Computed values

crystal	space group	system	method	remark	result
GaAlAs2	P3m1	+4.5% biaxial strain in the (0001) plane, other dimensions held	GFN1-xTB (tight binding)	-	E<sub>strained</sub> − E<sub>unstrained</sub> 36.05 meV/atom; half-trace of the in-plane stress tensor (compression negative) 5.024 GPa
PtNiSi<sub>2</sub>	Pmc2<sub>1</sub>	+1.6% isotropic strain within the (010) plane	CHGNet 0.3.0 (machine-learned potential)	-	E<sub>strained</sub> − E<sub>unstrained</sub> 2.567 meV/atom; half-trace of the in-plane stress tensor (compression negative) 1.852 GPa
Pb<sub>2</sub>TiSnO<sub>6</sub>	Pmm2	+1.5% (100) biaxial strain, out-of-plane dimension fixed	DFT-PBE	-	E<sub>strained</sub> − E<sub>unstrained</sub> 3.518 meV/atom; half-trace of the in-plane stress tensor (compression negative) 2.978 GPa
V<sub>5</sub>P<sub>4</sub>Br<sub>4</sub>	Cm	+1% isotropic strain within the (001) plane	MACE-MPA-0 (machine-learned potential)	-	E<sub>strained</sub> − E<sub>unstrained</sub> 0.695 meV/atom; half-trace of the in-plane stress tensor (compression negative) 0.552 GPa
NbSn<sub>3</sub>S<sub>8</sub>	-	2D form, -1% in-plane biaxial strain	CHGNet 0.3.0 (machine-learned potential)	-	E<sub>strained</sub> − E<sub>unstrained</sub> 1.100 meV/atom; average in-plane stress (tensile positive) -0.464 N/m
BaCaTi<sub>2</sub>O<sub>6</sub>	P4/mmm	+1.5% axial strain in the [100] direction	DFT-PBEsol	-	E<sub>strained</sub> − E<sub>unstrained</sub> 2.037 meV/atom; axial stress under uniaxial loading (tensile positive) 3.763 GPa
WTiCN	P-3m1	+1.5% (0001) biaxial strain, out-of-plane dimension fixed	WC	doubtful: it includes the strain energy of another functional's geometry	E<sub>strained</sub> − E<sub>unstrained</sub> 4.072 meV/atom
Al<sub>4</sub>PAs<sub>3</sub>	R3m	+3% isotropic strain within the (0001) plane	DFT-PBEsol	-	E<sub>strained</sub> − E<sub>unstrained</sub> 18.76 meV/atom; half-trace of the in-plane stress tensor (compression negative) 4.430 GPa